| Formula | Case | Method | Remark | Result |
|---|---|---|---|---|
| amorphous indium gallium zinc oxide with an atomic ratio of In:Ga:Zn = 2:3:1 | In atom (bonded to 4 O; to 5 O without the defect; 2.80 Å from the defect) at an O vacancy (charge 0; the missing O was bonded to 3 In and 1 Ga; nearest metals In at 1.7 Å, In at 2.3 Å, Ga at 2.5 Å, Ga at 2.8 Å and In at 2.8 Å) | r2SCAN | not checked against measurements; a learned potential made the glass; with the core hole its sign may differ | initial-state contribution to the In 1s binding energy shift from the average over In atoms in the defect-free film 0.07 eV; In 1s BE shift (initial state only, same atom, defective minus pristine) 0.36 eV |
| α-GaN | Cd–Zn defect pair ($\mathrm{Cd_{Ga}}$–$\mathrm{Zn_{Ga}}$), charge 0, spin 1, about C1 symmetry, nucleus: N with 3 Ga at 1.94 to 1.95 Å and 1 Cd at 2.23 Å, 3.57 Å from the atom with the most spin | DD-PBE0 on HSE06 geometries | - | isotropic ¹⁴N hfcc 6.86 MHz; ¹⁴N anisotropic hyperfine constant b (A∥ = a + 2b) 9.86 MHz; quadrupolar coupling constant C$_{Q}$ for nitrogen-14 2.54 MHz; spin density integrated over the atom's Voronoi cell 0.417 electrons |
| sapphire (Al$_{2}$O$_{3}$) | N–Cu defect pair ($\mathrm{N_{O}}$–$\mathrm{Cu_{i}}$), charge +3, spin 3/2, about C1 symmetry, nucleus: Cu with 5 O at 1.91 to 1.98 Å, 1 N at 1.93 Å and 1 Al at 2.28 Å, part of the defect, 1.93 Å from the atom with the most spin | DD-PBE0 on HSE06 geometries | not checked against measurements | ⁶³Cu NQCC (eQV_zz/h) 45.7 MHz |
| bare W(110) | O atom (in C3NiO3; bonded to C, and to W of the surface; one of 2 alike) of the adsorbed product of the step Ni(CO)4 → Ni(CO)3* + CO*, coverage 0.88 per nm² | PBEsol ΔSCF on r²SCAN+rVV10 geometries | not checked against measurements; the product may have lower forms | O 1s binding energy shift relative to O bonded to C in gas-phase Ni(CO)$_{4}$ (work function of the adsorbate-free surface added) -4.49 eV |
| single gas-phase pair of neutral Lu and Ta atoms | lowest-energy spin-unrestricted solution found | scalar-relativistic Hartree-Fock | unlike r2SCAN's | difference between the numbers of majority- and minority-spin electrons at 2 Å 6; difference between the numbers of majority- and minority-spin electrons at 2.2 Å 6 |
| amorphous In-Ga-Zn oxide (In:Ga:Zn = 2:1:3) | O atom (bonded to 2 In and 2 Zn; 3.77 Å from the defect) at interstitial H (charge +1; as a hydroxyl; nearest metals Ga at 2.4 Å, In at 2.5 Å, Zn at 2.6 Å, Zn at 2.7 Å and In at 3.2 Å) | r2SCAN | such values missed their lab check; a learned potential made the glass; includes a lasting rearrangement of the glass | ¹⁷O quadrupolar coupling constant C_Q -3.34 MHz; quadrupole asymmetry parameter η 0.61 |
| amorphous SiOCN containing 11 atomic percent hydrogen (modeled as Si$_{40}$O$_{40}$N$_{18}$C$_{10}$H$_{14}$) | reaction Si-O + HBr → Si-Br + H-O of one molecule with one Si-O bond, minimum over the sampled bonds of this type | r²SCAN on r²SCAN+rVV10 geometries | the same calculation in r2SCAN+rVV10 missed its lab check on reaction energies; the glass is a bond-switching model | energy of the product minus that of the free molecule plus the empty glass -0.05 eV |
| amorphous In-Ga-Zn oxide (In:Ga:Zn = 5:1:6) | O atom (bonded to 2 In and 2 Zn; 3.02 Å from the defect) at interstitial H (charge -1; as H on metal; nearest metals Zn at 1.7 Å, In at 1.9 Å, Zn at 2.2 Å, Zn at 3.3 Å and Zn at 3.3 Å) | r2SCAN | such values missed their lab check; a learned potential made the glass; usually not the lowest form at this charge | ¹⁷O quadrupolar coupling constant C_Q -1.68 MHz; quadrupole asymmetry parameter η 0.17 |
| an O vacancy near the interface of amorphous Al2O3 on ZnO(11-20) | 0.6 Å into the ZnO from interface 2, at a site bonded to 1 Al + 3 Zn | HSE06 | one site in one model | net spin moment, q = 0 0.00 Bohr magnetons; shortest Zn-Zn distance across the vacancy in charge state 0 2.52 angstrom |
| homogeneous gas reaction in which TaH$_{3}$Cl$_{2}$ and BH$_{3}$ swap ligands to yield TaH$_{4}$Cl and BH$_{2}$Cl | - | ωB97X-D3(BJ) | - | ΔS$_{r}$(T = 298 K, P = 1 bar) 20.1 J/(mol K); zero-point energy difference (products minus reactants) -5.3 kJ/mol |
| near-interface Ge vacancy in SiO$_{2}$/Ge(001) | site with 4 bonded Ge neighbours, 4.9 Å into Ge from interface 1 | HSE06 | one site in one model; not converged with the cell's size; this method missed its lab check | Fermi level above the amorphous SiO$_{2}$ VBM at which charge states -1 and -2 have equal formation energy 3.67 eV; energy from the -1/-2 transition level up to the amorphous SiO$_{2}$ CBM 3.80 eV |
| N$_{2}$O adsorption on clean Ia-3 Y$_{2}$O$_{3}$(111) | non-dissociative adsorption, θ = 0.52 nm⁻² | r²SCAN+rVV10 | - | shortest adsorbate–surface O–Y distance 2.82 angstrom; largest-magnitude change in N-O bond length on adsorption (signed) 0.018 angstrom; largest change in N-N bond length on adsorption -0.009 angstrom |